Computed values

Crystal; Symmetry; System; Method; Remark; Magnetic moment [μ_B/atom]
VSrBaO4; Cmcm; -; vdW-DF; -; 0.13
Mg2Sc3Ni2; Cmmm; (110) surface, 7.2 Å film; DFT-r2SCAN; -; 0.10
IrFe2Zr3; P4/mmm; -; HISS; -; 0.42
Al3Ag3Co2; Cm; (010) slab, 7.2 Å slab; DFT-r2SCAN; -; 0.40
Fe2AlV; F222; -; MS-B86bl; doubtful; 0.49
FeYbGe; C2/m; (010) slab, 4.1 Å slab; DFT-HSE06; -; 0.83
AlMnCrTi; F-43m; (110) slab, 4.2 Å slab; rMS-RPBEl; doubtful; 1.36
SnCoRhTi; F-43m; (110) slab, 8.7 Å slab; DFT-PBEsol; not the ground state; 0.07